1. monoclinic LiSr2BiSe in P2_1/m: DD-r2SCANH with spin-orbit coupling difference between the lowest direct and fundamental band gaps (E_dir − E_g) in DD-r2SCANH 0.00 eV